DFT results

| compound | symmetry | case | method | remark | strain energy Es [meV per atom] | uniaxial stress σ (positive in tension) [GPa] |
|---|---|---|---|---|---|---|
| Pt4S3Se3Te2 | Pm | +1.6% uniaxial strain along [010], other dimensions held | PET-OMat-S (machine-learned potential) | doubtful: it relaxed to a cell whose proportions differ from the given one's by over 8% | 2.382 | 1.995 |